Calculated properties

crystal & symmetry & case & functional & remark & result \\
\hline
VTiGe₂Si₂ & F222, No. 22 & shear strain of +3.38% between the [001] and [100] directions & PBEsol & - & D(E) averaged from about 0.2 eV below to about 0.2 eV above EF 0.355 states/eV per atom; strain-induced change in total energy 5.838 meV/atom; shear component of the stress tensor 3.899 GPa \\
TaTiCSi & R3m, No. 160 & - & revPBE & - & D(E) averaged from about 0.2 eV below to about 0.2 eV above EF 0.585 states/eV per atom; average Fermi velocity 4.377 10⁵ m/s \\
B2 TaRu & - & - & revPBE & - & D(E) averaged from about 0.2 eV below to about 0.2 eV above EF 1.484 states/eV per atom; average Fermi velocity 3.500 10⁵ m/s \\
Cu₃PSb & Pmm2, No. 25 & - & PBEsol & doubtful & D(E) averaged from about 0.2 eV below to about 0.2 eV above EF 0.344 states/eV per atom \\
ordered Cd₀.₅Hg₀.₅S₀.₅Te₀.₅ & P4/mmm, No. 123 & - & PBEsol & - & D(E) averaged from about 0.2 eV below to about 0.2 eV above EF 0.301 states/eV per atom; shear modulus (VRH average) 24.94 GPa; polycrystalline Young's modulus (Hill) 66.62 GPa; elastic stiffness c11 102.2 GPa; elastic stiffness c12 60.34 GPa; elastic stiffness c13 47.73 GPa \\
IrRu & P6̄m2, No. 187 & (0001) plane strained biaxially by -3% & rev-vdW-DF2 & - & D(E) averaged from about 0.2 eV below to about 0.2 eV above EF 0.918 states/eV per atom; average Fermi velocity 5.786 10⁵ m/s; strain-induced change in total energy 64.96 meV/atom; half-trace of the in-plane stress tensor (compression negative) -26.59 GPa \\
ReMoS₃Se & P3m1, No. 156 & (0001) plane strained biaxially by -1% & PBE+D3(BJ) & - & D(E) averaged from about 0.2 eV below to about 0.2 eV above EF 0.359 states/eV per atom; strain-induced change in total energy 1.921 meV/atom; half-trace of the in-plane stress tensor (compression negative) -1.944 GPa \\
AlCu₂Pt & C2/m, No. 12 & - & PBE & - & D(E) averaged from about 0.2 eV below to about 0.2 eV above EF 0.304 states/eV per atom; average Fermi velocity 8.307 10⁵ m/s \\
Nb₂Ti₃C₂N₃ & Imm2, No. 44 & (001) plane strained biaxially by -2.25% & LDA & - & D(E) averaged from about 0.2 eV below to about 0.2 eV above EF 0.404 states/eV per atom \\
ReSSe & - & two-dimensional structure & MS2 & - & D(E) averaged from about 0.2 eV below to about 0.2 eV above EF 0.670 states/eV per atom \\
InAuH₄ & Cmmm, No. 65 & - & LDA & - & D(E) averaged from about 0.2 eV below to about 0.2 eV above EF 0.081 states/eV per atom \\
PtCo3Si4 & R3 & - & PBEsol & - & D(E) averaged from about 0.2 eV below to about 0.2 eV above EF 0.438 states/eV per atom \\
NbYCS & R3m, No. 160 & 3 GPa & r2SCAN & - & D(E) averaged from about 0.2 eV below to about 0.2 eV above EF 0.245 states/eV per atom; average Fermi velocity 3.311 10⁵ m/s \\
Co₃Zr₃Ge₂Si & P6̄2m, No. 189 & - & LDA & - & D(E) averaged from about 0.2 eV below to about 0.2 eV above EF 0.791 states/eV per atom; largest single-site spin moment (m_max) 0.000 μ_B \\
VNbTa₂C₃ & R3m, No. 160 & 15 GPa & PBE & - & D(E) averaged from about 0.2 eV below to about 0.2 eV above EF 0.418 states/eV per atom \\
NbVS₄ & Cmmm, No. 65 & - & PBE & - & D(E) averaged from about 0.2 eV below to about 0.2 eV above EF 0.653 states/eV per atom \\